Simulation summary

At the r2SCAN level, Rh incorporated on the In sublattice in indium aluminum phosphide InAl₃P₄ (P4̄3m) (ordered alloy) (remark: the spin is unsure) shows an on-site magnetic moment of Rh in the -2 charge state, integrated over the PAW sphere of 0.97 Bohr magnetons.